Computed values

Q: What does DD-RSH-CAM give for erbium at the aluminum position in cubic Al8SbAs7 (F-43m) (ordered alloy, 16e Wyckoff site, 4-fold As coordination, average bond length 2.48 Å)?
A: The minimum Er–As interatomic distance in charge state 0 is 2.72 Å and the distance of the Er atom from the lattice site, charge 0 is 0.06 Å.